Calculated properties

Calculations on an O atom (bonded to 1 Ga and 2 Zn; 3.00 Å from the defect) at interstitial H (charge -1; as a hydroxyl; nearest metals Zn at 2.3 Å, Zn at 2.5 Å, Zn at 2.6 Å, In at 2.7 Å and Ga at 3.3 Å) in amorphous InGaZnO4 with LAK on r2SCAN geometries (remark: such values missed their lab check; a learned potential made the glass; it may ionize in a larger cell; metals trap two of the electrons, and in HSE06 such forms are almost never as stable as charge +1) yield a ¹⁷O quadrupolar coupling constant C_Q of 4.64 MHz.